First-principles data

Crystal  System  Functional  Remark  Shortest distance from the molecule's C to the surface's Hf [Å]  net Bader charge of the adsorbed molecule [e]
HfO₂ (amorphous, 6.7 surface F per nm²)  bis(ethylcyclopentadienyl)ruthenium adsorbed, 1.19 nm² cell  r2SCAN+rVV10  crowded by its periodic images; one patch of a glass that a learned potential made; the slab has a lower form  2.87  0.07